When a (010)-oriented surface of monoclinic yttrium bismuth telluride (Y3BiTe2) (C2/m) (13.0 Å slab) is calculated with MS-B86bl, the calculated energy band gap is 0.00 eV. We ran r²SCAN on a (110)-oriented surface of tetragonal ZnSiSb2 (I-42d) (12.8 Å slab) and found that its electron affinity (EA) is 4.54 eV.